Calculated properties

baddeleyite-type HfO2, aluminum at the hafnium position neighboring aluminum at the hafnium position, net spin 1 μB at charge -1 and 0 μB at charge -2, in a metastable form at charge -2 by DD-r2SCAN (remark: one charge is never the lowest (negative U); one vibration describes it poorly; the carrier changes its orbital on the way; the host also self-traps holes; such barriers missed their lab check, and real ones can be far lower) => Marcus barrier for hole capture in charge state -2 0.00 eV
Si, substitutional carbon neighboring substitutional carbon, net spin 0 μB at charge 0 and 1 μB at charge -1 by HISS (remark: the spin is unsure; may be a broken-symmetry spin state; the pair isn't bound at some charges; such barriers missed their lab check, and real ones can be far lower) => Marcus barrier for hole capture in charge state -1 0.76 eV
monoclinic ZrO2 in P21/c, Se on O's site, on the O site with 3 Zr neighbours at a mean 2.09 Å, net spin 1 μB at charge +1 and 0 μB at charge 0 by DD-r2SCAN (remark: it has rearranged away from the named sites; one charge is never the lowest (negative U); the host also self-traps holes; such barriers missed their lab check, and real ones can be far lower) => Marcus barrier for hole capture in charge state 0 0.32 eV
beta-Ga2O3 in C2/m, monoclinic, gold at the gallium position, on the Ga site with 6 O neighbours at a mean 2.00 Å, net spin 0 μB at charge +2 and 1 μB at charge +1 by HISS (remark: such barriers missed their lab check, and real ones can be far lower) => activation barrier for capture of an electron at charge +2, Marcus model 0.75 eV
C in Fd-3m, Pt on C's site, net spin 2 μB at charge 0 and 3 μB at charge -1, in a metastable form at charge 0 by r2SCAN (remark: the carrier changes its orbital on the way; such barriers missed their lab check, and real ones can be far lower) => activation barrier for capture of an electron at charge 0, Marcus model 1.28 eV
zinc-blende SiC, manganese at the silicon position, net spin 2 μB at charge +1 and 3 μB at charge 0 by r2SCAN (remark: the carrier changes its orbital on the way; such barriers missed their lab check, and real ones can be far lower) => activation barrier for capture of an electron at charge +1, Marcus model 0.06 eV, classical thermal barrier for hole capture from the 1D configuration-coordinate model, starting charge state 0 0.51 eV, Marcus barrier for hole capture in charge state 0 0.38 eV
GaN, sulfur at the nitrogen position neighboring a vacancy on the gallium sublattice, net spin 3 μB at charge +1 and 2 μB at charge 0, in a metastable form at charge 0 by DD-r2SCAN (remark: the spin is unsure; such barriers missed their lab check, and real ones can be far lower) => activation barrier for capture of an electron at charge +1, Marcus model 0.99 eV, Marcus barrier for hole capture in charge state 0 0.27 eV
HfZrO4 in Pc, monoclinic, strontium at the hafnium position, net spin 0 μB at charge 0 and 1 μB at charge -1 by HSE06 (remark: a lower electronic state was found; one charge is never the lowest (negative U); the host also self-traps holes; from an extrapolated curve; such barriers missed their lab check, and real ones can be far lower) => Marcus barrier for hole capture in charge state -1 0.28 eV
bixbyite In2O3 in Ia-3, Te on O's site, net spin 0 μB at charge +2 and 1 μB at charge +1 by r2SCAN (remark: one charge is never the lowest (negative U); the host also self-traps holes; from an extrapolated curve; such barriers missed their lab check, and real ones can be far lower) => Marcus barrier for hole capture in charge state +1 0.07 eV
GaAs, arsenic self-interstitial, net spin 1 μB at charge 0 and 0 μB at charge -1, in a metastable form at charge 0 by HISS (remark: such barriers missed their lab check, and real ones can be far lower) => Marcus barrier for hole capture in charge state -1 0.36 eV
wurtzite AlN in P63mc, Hf on Al's site, net spin 0 μB at charge +1 and 1 μB at charge 0 by HISS (remark: the carrier changes its orbital on the way; such barriers missed their lab check, and real ones can be far lower) => activation barrier for capture of an electron at charge +1, Marcus model 0.00 eV
α-quartz SiO2 in P3221, F on O's site next to a vacancy of O, net spin 0 μB at charge +3 and 1 μB at charge +2, in a metastable form at charge +3 by r2SCAN (remark: one charge is never the lowest (negative U); the pair isn't bound at some charges; an unsure charge correction; other motions may carry the capture; the carrier changes its orbital on the way; one vibration describes it poorly; from an extrapolated curve; such barriers missed their lab check, and real ones can be far lower) => activation barrier for capture of an electron at charge +3, Marcus model 1.43 eV
rutile TiO2 in P4_2/mnm, tetragonal, osmium at the titanium position, net spin 3 μB at charge +1 and 2 μB at charge 0 by HISS (remark: depends on the cell's size; such barriers missed their lab check, and real ones can be far lower) => activation barrier for capture of an electron at charge +1, Marcus model 0.06 eV
alpha-Al2O3 in R-3c, Ge on Al's site, net spin 0 μB at charge +1 and 1 μB at charge 0 by HSE06 (remark: one charge is never the lowest (negative U); such barriers missed their lab check, and real ones can be far lower) => activation barrier for capture of an electron at charge +1, Marcus model 0.00 eV, Marcus barrier for hole capture in charge state 0 1.91 eV